{"formula": "vacuum-separated Hf0.5Zr0.5O2 (101) slab containing 8 cation planes and constructed from the non-centrosymmetric orthorhombic structure (space group Pca2_1)", "case": "spontaneous polarization along c, Hf and Zr on alternating atomic planes, positive surface decorated with F⁻ and negative surface with H⁺, each at 1 per 37 Å²", "xc": "r²SCAN+rVV10", "remark": "not checked against measurements", "eff. coordination no., cation layer 7 from the positive-polarization side": 6.5, "eff. coordination no., cation layer 8 from the positive-polarization side": 5.0}
{"formula": "a free-standing (101) film of 8 cation layers cut from polar orthorhombic (Pca21) HfO2", "case": "polar axis c, with 3 NH3 taken up on each face per 36 Å² cell", "xc": "r²SCAN+rVV10", "remark": "not checked against measurements; it may have no barrier to the lower form; only metastable", "eff. coordination no., cation layer 7 from the positive-polarization side": 6.4, "eff. coordination no., cation layer 8 from the positive-polarization side": 5.9}